First-principles data

C substituting for Si at the (101) twin boundary in C54 TiSi2, substituting for Si 2.1 Å from the boundary plane, one solute atom per 0.80 nm², with a the shortest axis and c the longest / r2SCAN (remark: not checked against measurements) / segregation energy from its most stable form, off the lattice sites beside an empty Si site, in bulk TiSi2 (negative if bound) 0.08 eV